DFT results

silicon carbide in P6_3mc, No. 186, C primary knock-on atom (PKA), 4H polytype, on one of the polytype's inequivalent sites, bonded to 4 Si, 192-atom cell at 0 K, kicked along [-1 0.52 0.48 0.73], 45° from pointing at a bonded neighbour, on a line that passes 0.9 Å from the Si atom 4.3 Å ahead, one trajectory after a recoil of 27.1 eV by r²SCAN molecular dynamics → potential energy increase ΔU with respect to the ideal lattice after 269.86 fs 17.06 eV, potential energy increase ΔU with respect to the ideal lattice after 407.57 fs 14.93 eV
cleavage of CH3CHCHC* into CH2CHCHC* and H* on the Al/Cu-terminated (101) surface of θ-phase CuAl2 by harmonic transition-state theory on optB88-vdW//rev-vdW-DF2 (remark: the same calculation in rev-vdW-DF2 missed its lab check on barriers) → log10 of the forward rate constant in s⁻¹ at 200 °C 0.3, log10 of the forward rate constant in s⁻¹ at 300 °C 2.5, log10 of the forward rate constant in s⁻¹ at 400 °C 4.0
bare Al(111), surface Al atom (bonded to 9 Al, and to F of the adsorbate; 0.2 Å above the adsorbate-free surface's top heavy atom) beside reacted hexafluorobutadiene (split into 2 × F (on Al) and C4F4 (on Al)), coverage 0.91 per nm² by r²SCAN+rVV10 (remark: other products may be lower) → smallest bond length d(Al–Al) 2.73 Å, maximum Al–Al bond length 2.99 Å, Al–F bond length to the adsorbate 1.68 Å
rhombohedral perovskite LAO, Co_{Al} center, in its lowest form at each charge by r²SCAN (remark: rough, as the host's stress is far from linear; a doubtful electronic state; not checked against measurements) → ΔV_rel (q = +1, E_F = E_V) -0.4 Å3, Ω_rel for q = +1 with E_F at the conduction-band minimum -1.3 Å3
Ti3SiC2 in P63/mmc, Y migration by the vacancy mechanism, on Si's site, paired with a vacancy of Si by PBEsol on r²SCAN geometries (remark: the same calculation in r2SCAN missed its lab check; diffusion in real samples may be far faster) → diffusion activation energy at the equilibrium vacancy concentration, bulk Si reference 3.49 eV
aqueous Si(OSiH3)F2-OSiH3 + HF2⁻ reaction (Si–O cleavage, SiO2 cluster model), 4 further explicit waters, etchant at 1 mol/L, associative path by ωB97M-V/C-PCM//B3LYP-D4 (remark: this method missed its lab check; the change with temperature is unreliable; rough, as its top isn't a saddle) → log10 of the per-bond transition state theory rate in s⁻¹ at 80 °C in 1 M etchant 6.3
polar o-Hf0.5Zr0.5O2 co-doped on the cation sublattice with Y (6.25%) and W (3.12%), stress-free, one quasi-random Zr15Hf14Y2WO64 cell by r²SCAN+rVV10 → cell volume normalised by the number of cation sites 33.76 Å3, average anion off-centering along the polar direction, relative to the fluorite sites 0.284 Å
interstitial H near the interfaces of Hf0.5Zr0.5O2 over SiO2 on Si(001), 2.3 Å into the amorphous Hf0.5Zr0.5O2 from interface 2, the first interface of SiO2 with Hf0.5Zr0.5O2, bonded to 1 O at charge +1, bonded to 2 Hf at charge -1 by TASK (remark: one site in one model; includes a wider rearrangement of the stack; not converged with the cell's size; the same calculation in HSE06 missed its lab check) → defect level (+1/-1) above E_V of silicon 0.43 eV
wurtzite gallium nitride, F_{i}-Fe_{Ga} associate, charge -1, spin 5/2, about Cs symmetry, nucleus: Ga with 4 N at 1.91 to 1.95 Å, 3.2 Å from the atom with the most spin, mean of 2 alike by HSE06 (remark: the isotropic part lacks core polarization) → ⁶⁹Ga A-tensor eigenvalue of least magnitude 2.59 MHz, middle principal value of A(⁶⁹Ga) by magnitude 3.51 MHz, principal value of A(⁶⁹Ga) with the greatest magnitude 5.34 MHz
ordered Mg0.5Zn0.5O in Pmc2_1, No. 26, Al_{Zn} center, an ordered alloy by DD-RSH-CAM (remark: a further charge may be stable; this method missed its lab check) → maximum stable charge state 1 e, minimum stable charge q_min 0.00 e
BN in F-43m, Cu on B's site, net spin 3 μB at charge +1 and 2 μB at charge 0 by HSE06 + one-dimensional multiphonon theory (remark: such values missed their lab check badly, and real capture can be far faster) → σ_p(T = 300 K) for direct multiphonon capture of a hole at a defect of charge 0 1.3e-15 cm², σ_p(T = 150 K) for direct multiphonon capture of a hole at a defect of charge 0 1.7e-15 cm², σ_p(T = 450 K) for direct multiphonon capture of a hole at a defect of charge 0 1.2e-15 cm², hole capture coefficient C_p at 300 K by direct multiphonon capture, initial charge state 0 1.6e-08 cm³/s, local Arrhenius activation energy of the cross-section for capturing a hole at charge 0, near 300 K -0.01 eV
ordered AlSb0.75As0.25 in P-43m, No. 215, Cl_{Sb} center, an ordered alloy by r²SCAN+rVV10 with HSE06 band edges → zero-phonon line for hole capture in charge state +1 0.90 eV, lattice reorganization energy λ (h⁺ capture, initial q = +1) 0.57 eV, average vibrational quantum for hole capture by a center of charge +1 21 meV, lower-bound Huang-Rhys factor for capture of a hole by the defect with charge +1 26.7, classical activation barrier to radiationless hole capture at a centre of charge +1 0.05 eV